crystal  space group  case  functional  remark  result
cubic CaF2  -  pair made of a F monovacancy and a F monovacancy (V_F–V_F), in its lowest form at each charge  DFT-HSE06  the supercell may bias an open shell's anisotropy; not checked against measurements  min. slope of formation energy vs. (001) biaxial tensile strain across orientational variants of the defect, q = +1, EF = VBM -13 meV/%; biaxial strain coefficient of the defect formation energy ((001) plane, tensile positive), highest value over all orientations, charge state +1, Fermi energy at the valence-band edge -12 meV/%; dE_f/dε for uniaxial stress ∥ [110] (ε > 0 in tension, q = +1, EF = E_VBM, min. over orientations) -7 meV/%; formation energy change per unit tensile strain under [110] uniaxial stress, highest value over orientations, q = +1, EF at the valence band maximum 0 meV/%
HfZrO4 (hafnium zirconium oxide)  Pc, #7  pair made of a Mg substitutional on Hf and a Ta substitutional on Hf (Mg_Hf–Ta_Hf), an ordered alloy, in its lowest form at each charge  DFT-HSE06  the supercell may bias an open shell's anisotropy; not checked against measurements  slope of the defect formation energy versus biaxial strain in the (001) plane (tensile positive) for charge state 0 73 meV/%; formation energy change per unit tensile strain under [100] uniaxial stress, defect charge 0 12 meV/%
hafnon (HfSiO4)  -  pair made of an Al substitutional on Si and a N substitutional on O (Al_Si–N_O), in its lowest form at each charge  DFT-HSE06  the supercell may bias an open shell's anisotropy; not checked against measurements  change in formation energy per unit tensile biaxial strain in the (001) plane for charge state +3 with the Fermi level at the valence band maximum -192 meV/%; dE_f/dε for uniaxial stress ∥ [100] (ε > 0 in tension, q = +3, EF = E_VBM, min. over orientations) -119 meV/%; formation energy change per unit tensile strain under [100] uniaxial stress, highest value over orientations, q = +3, EF at the valence band maximum -64 meV/%
rhombohedral perovskite LaAlO3  -  Co substitutional on Al (Co_Al), in its lowest form at each charge  DFT-r2SCAN  rough, as the host's stress is far from linear; the supercell may bias an open shell's anisotropy; a doubtful electronic state; not checked against measurements  change in formation energy per unit tensile biaxial strain in the (001) plane for charge state +1 with the Fermi level at the valence band maximum 1 meV/%; strain coefficient of the formation energy for uniaxial stress along [100], tension positive, charge state q = +1, EF = VBM 0 meV/%
β-Ga2O3  C2/m  Ca on Ga's site next to a vacancy of Ga, in its lowest form at each charge  DD-r2SCAN  the supercell may bias an open shell's anisotropy; not checked against measurements  change in formation energy per unit tensile biaxial strain in the (001) plane for charge state -1 with the Fermi level at the valence band maximum -319 meV/%; strain coefficient of the formation energy for uniaxial stress along [100], tension positive, charge state q = -1, EF = VBM -100 meV/%
β-Si3N4  P63/m  Al on Si's site next to Mg on Si's site, in its lowest form at each charge  DFT-HSE06  the supercell may bias an open shell's anisotropy; not checked against measurements  slope of the defect formation energy versus biaxial strain in the (001) plane (tensile positive) for charge state 0 -369 meV/%; rate of change of the formation energy with uniaxial-stress tensile strain along [100], q = 0, lowest value over orientations -206 meV/%; highest slope of formation energy vs. tensile strain among defect orientations, uniaxial stress along [100], charge 0 -53 meV/%
monoclinic HfO2  P21/c  Sr on Hf's site next to Ti on Hf's site, in its lowest form at each charge  DFT-HSE06  the pair may not be bound; the supercell may bias an open shell's anisotropy; not checked against measurements  change in formation energy per unit tensile biaxial strain in the (001) plane for charge state -3 with the Fermi level at the valence band maximum -306 meV/%; strain coefficient of the formation energy for uniaxial stress along [100], tension positive, charge state q = -3, EF = VBM -200 meV/%
rutile SnO2  P42/mnm  Al on Sn's site next to Al on Sn's site, in its lowest form at each charge  DD-r2SCAN  the supercell may bias an open shell's anisotropy; not checked against measurements  change in formation energy per unit tensile biaxial strain in the (001) plane for charge state -1 with the Fermi level at the valence band maximum 156 meV/%; strain coefficient of the formation energy for uniaxial stress along [100], tension positive, charge state q = -1, EF = VBM 31 meV/%
alpha-quartz SiO2  P3221  C on O's site next to Ga on Si's site, in its lowest form at each charge  DFT-HSE06  the supercell may bias an open shell's anisotropy; not checked against measurements  change in formation energy per unit tensile biaxial strain in the (001) plane for charge state -1 with the Fermi level at the valence band maximum -90 meV/%; dE_f/dε for uniaxial stress ∥ [100] (ε > 0 in tension, q = -1, EF = E_VBM, min. over orientations) -82 meV/%; formation energy change per unit tensile strain under [100] uniaxial stress, highest value over orientations, q = -1, EF at the valence band maximum -9 meV/%
bixbyite In2O3  Ia-3  Mg on In's site next to N on O's site, in its lowest form at each charge  DD-r2SCAN  the pair may not be bound; the supercell may bias an open shell's anisotropy; not checked against measurements  min. slope of formation energy vs. (001) biaxial tensile strain across orientational variants of the defect, q = -1, EF = VBM -1 meV/%; biaxial strain coefficient of the defect formation energy ((001) plane, tensile positive), highest value over all orientations, charge state -1, Fermi energy at the valence-band edge 20 meV/%; dE_f/dε for uniaxial stress ∥ [110] (ε > 0 in tension, q = -1, EF = E_VBM, min. over orientations) -6 meV/%; formation energy change per unit tensile strain under [110] uniaxial stress, highest value over orientations, q = -1, EF at the valence band maximum 9 meV/%